compound & space group & case & theory & result & experimental value \\
\hline
BaAu5 & P6/mmm & - & r2SCAN & volumetric mass density 13.96 g/cm³; decomposition energy ΔE$_d$ (compound minus competing phases) -39 meV atom⁻¹; E$_{coh}$ per atom 3.68 eV/atom; total density of states (TDOS) at E$_F$ 0.48 per eV per atom & - \\
PrAgGa2 & R-3m & - & r2SCAN & volumetric mass density 7.88 g/cm³; decomposition energy ΔE$_d$ (compound minus competing phases) 132 meV atom⁻¹; total density of states (TDOS) at E$_F$ 0.50 per eV per atom & - \\
HfZrIr & Fmmm & - & r2SCAN & volumetric mass density 12.72 g/cm³; decomposition energy ΔE$_d$ (compound minus competing phases) 66 meV atom⁻¹; E$_{coh}$ per atom 7.14 eV/atom; total density of states (TDOS) at E$_F$ 0.79 per eV per atom & - \\
RbNaSmNbO$_5$ & P4/nmm & - & r2SCAN & volumetric mass density 5.29 g/cm³; decomposition energy ΔE$_d$ (compound minus competing phases) -36 meV atom⁻¹ & - \\
1T-LiTiS$_2$ & P$\bar{3}$m1 & - & r2SCAN & volumetric mass density 3.06 g/cm³; decomposition energy ΔE$_d$ (compound minus competing phases) -31 meV atom⁻¹; E$_{coh}$ per atom 4.68 eV/atom; total density of states (TDOS) at E$_F$ 0.31 per eV per atom & - \\
Fe$_6$GeSi & P4/mmm & - & r2SCAN & volumetric mass density 7.77 g/cm³; decomposition energy ΔE$_d$ (compound minus competing phases) 37 meV atom⁻¹; E$_{coh}$ per atom 4.68 eV/atom; total density of states (TDOS) at E$_F$ 0.66 per eV per atom & - \\
Ruddlesden-Popper Ca$_2$MnO$_4$ & I4$_1$/acd & - & r2SCAN & volumetric mass density 4.12 g/cm³; decomposition energy ΔE$_d$ (compound minus competing phases) -14 meV atom⁻¹; E$_{coh}$ per atom 5.50 eV/atom & Ca2MnO4 (K2NiF4 type, I4/mmm): density = 4.067 g/cm³ (powder, 298 K, from measured lattice constants, X-ray density) \\
KPtIn$_3$ & Pnma & - & r2SCAN+rVV10 & volumetric mass density 7.66 g/cm³; decomposition energy ΔE$_d$ (compound minus competing phases) 35 meV atom⁻¹; E$_{coh}$ per atom 3.40 eV/atom; total density of states (TDOS) at E$_F$ 0.35 per eV per atom & - \\
hexagonal DyRh3Si2 & P6/mmm & - & r2SCAN & volumetric mass density 9.23 g/cm³; decomposition energy ΔE$_d$ (compound minus competing phases) 52 meV atom⁻¹; total density of states (TDOS) at E$_F$ 0.24 per eV per atom & - \\
LiZn2GaSe4 & I-42m & - & r2SCAN+rVV10 & volumetric mass density 4.81 g/cm³; decomposition energy ΔE$_d$ (compound minus competing phases) 3 meV atom⁻¹; E$_{coh}$ per atom 3.29 eV/atom & - \\
ScNi$_2$Ge & Fm$\bar{3}$m & - & r2SCAN & volumetric mass density 7.33 g/cm³; decomposition energy ΔE$_d$ (compound minus competing phases) 119 meV atom⁻¹; E$_{coh}$ per atom 4.85 eV/atom; total density of states (TDOS) at E$_F$ 0.54 per eV per atom & - \\
Ni$_3$Ge$_4$ & C2/m & - & r2SCAN & volumetric mass density 7.88 g/cm³; decomposition energy ΔE$_d$ (compound minus competing phases) 37 meV atom⁻¹; E$_{coh}$ per atom 4.39 eV/atom; total density of states (TDOS) at E$_F$ 0.41 per eV per atom & - \\
hcp Sc & P63/mmc & - & r2SCAN & volumetric mass density 2.99 g/cm³; E$_{coh}$ per atom 4.03 eV/atom; total density of states (TDOS) at E$_F$ 0.84 per eV per atom & density = 3 g/cm³ (α, 300 K), cohesive energy = 3.9 eV per atom (0 K) \\
ZnAlPS & R3m & - & r2SCAN & volumetric mass density 3.22 g/cm³; decomposition energy ΔE$_d$ (compound minus competing phases) -8 meV atom⁻¹; E$_{coh}$ per atom 3.72 eV/atom & - \\
spinel MgCr$_2$O$_4$ & - & - & r2SCAN+U & volumetric mass density 4.39 g/cm³; decomposition energy ΔE$_d$ (compound minus competing phases) -54 meV atom⁻¹ & density = 4.39 g/cm³ (magnesiochromite (spinel)) \\
La$_2$ThO$_4$Te & P4/mmm & - & r2SCAN & volumetric mass density 7.53 g/cm³; decomposition energy ΔE$_d$ (compound minus competing phases) 14 meV atom⁻¹; E$_{coh}$ per atom 7.05 eV/atom & - \\
SbN & Cmc2$_1$ & - & r2SCAN+rVV10 & volumetric mass density 6.11 g/cm³; E$_{coh}$ per atom 3.47 eV/atom & - \\
Rb$_3$InSb$_2$ & Ibam & - & r2SCAN+rVV10 & volumetric mass density 4.01 g/cm³; decomposition energy ΔE$_d$ (compound minus competing phases) -3 meV atom⁻¹; E$_{coh}$ per atom 2.35 eV/atom & - \\
gamma-TeO2 & P212121 & - & r2SCAN & volumetric mass density 5.58 g/cm³; decomposition energy ΔE$_d$ (compound minus competing phases) -64 meV atom⁻¹; E$_{coh}$ per atom 3.71 eV/atom & TeO2 (P41212): cohesive energy = 241.8 kcal/mol; TeO2 (α (paratellurite), P41212): density = 6 g/cm³ (single crystal) \\
Rb2AgHg2Cl8 & C2/m & - & r2SCAN+rVV10 & volumetric mass density 4.52 g/cm³; decomposition energy ΔE$_d$ (compound minus competing phases) 12 meV atom⁻¹; E$_{coh}$ per atom 2.55 eV/atom & - \\
Sr$_3$Ag$_2$In$_3$ & Cmcm & - & r2SCAN & volumetric mass density 5.78 g/cm³; decomposition energy ΔE$_d$ (compound minus competing phases) 37 meV atom⁻¹; E$_{coh}$ per atom 2.74 eV/atom; total density of states (TDOS) at E$_F$ 0.66 per eV per atom & - \\
Ca$_5$Ga$_2$As$_6$ & Pbam & - & r2SCAN+rVV10 & volumetric mass density 4.28 g/cm³; decomposition energy ΔE$_d$ (compound minus competing phases) -20 meV atom⁻¹; E$_{coh}$ per atom 3.87 eV/atom & density = 4.218 g/cm³ (orthorhombic, X-ray density) \\
SnB$_2$O$_3$F$_2$ & P31m & - & r2SCAN+rVV10 & volumetric mass density 4.60 g/cm³; decomposition energy ΔE$_d$ (compound minus competing phases) -29 meV atom⁻¹; E$_{coh}$ per atom 5.82 eV/atom & - \\
Be$_2$SnGeP$_4$ & I$\bar{4}$ & - & r2SCAN & volumetric mass density 3.70 g/cm³; decomposition energy ΔE$_d$ (compound minus competing phases) 14 meV atom⁻¹; E$_{coh}$ per atom 3.84 eV/atom & - \\
Ca7Pt24GeO48 & Cmm2 & no spin & r2SCAN & volumetric mass density 10.13 g/cm³; E$_{coh}$ per atom 4.81 eV/atom & - \\
Hf3GeN & Pm & no spin & r2SCAN & volumetric mass density 12.69 g/cm³; E$_{coh}$ per atom 6.71 eV/atom; total density of states (TDOS) at E$_F$ 0.44 per eV per atom & - \\
Sr$_2$BeO$_3$ & C2/c & - & r2SCAN+rVV10 & volumetric mass density 4.43 g/cm³; decomposition energy ΔE$_d$ (compound minus competing phases) 88 meV atom⁻¹; E$_{coh}$ per atom 5.67 eV/atom & - \\
Zr$_3$TaN$_4$ & R$\bar{3}$m & - & r2SCAN & volumetric mass density 9.09 g/cm³; decomposition energy ΔE$_d$ (compound minus competing phases) 98 meV atom⁻¹; E$_{coh}$ per atom 7.21 eV/atom; total density of states (TDOS) at E$_F$ 0.34 per eV per atom & - \\
TbPdSn & P$\bar{6}$2m & - & r2SCAN & volumetric mass density 9.78 g/cm³; decomposition energy ΔE$_d$ (compound minus competing phases) -84 meV atom⁻¹; total density of states (TDOS) at E$_F$ 0.32 per eV per atom & - \\
Sr$_3$Ga$_2$O$_6$ & R$\bar{3}$c & - & r2SCAN+U & volumetric mass density 4.66 g/cm³; decomposition energy ΔE$_d$ (compound minus competing phases) 22 meV atom⁻¹ & - \\
Sc2TaRu5Si2 & P4/mbm & - & r2SCAN+rVV10 & volumetric mass density 9.13 g/cm³; decomposition energy ΔE$_d$ (compound minus competing phases) -15 meV atom⁻¹; E$_{coh}$ per atom 6.72 eV/atom; total density of states (TDOS) at E$_F$ 0.42 per eV per atom & - \\
Zr$_2$TiSnO$_8$ & P2 & - & r2SCAN & volumetric mass density 5.60 g/cm³; decomposition energy ΔE$_d$ (compound minus competing phases) 52 meV atom⁻¹; E$_{coh}$ per atom 6.62 eV/atom & - \\